First-principles data

With DD-PBE0 on HSE06 geometries, we obtain for a defect pair of arsenic on the gallium site and a boron dopant on a gallium site in zinc-blende GaAs (charge +1, spin 1/2, about Cs symmetry, nucleus: As with 1 As at 2.49 Å and 3 Ga at 2.49 Å, 4.15 Å from the atom with the most spin, mean of 2 alike) a quadrupole coupling eQVzz/h of ⁷⁵As of 133 MHz and a net spin on the atom (in its Voronoi cell) of 0.079 electrons.